DFT results

formula	space group	system	theory	excess of the least direct gap over the band gap by G0W0 from r2SCAN [eV]
Al$_2$GeS	I$\bar{4}$2d	start: r²SCAN	G₀W₀@r²SCAN	0.40
barium lanthanum oxide Ba$_3$La$_4$O$_9$	R3	start: r²SCAN	G₀W₀@r²SCAN	0.00
potassium tin arsenide KSnAs	P6$_3$mc	start: r²SCAN	G₀W₀@r²SCAN	0.02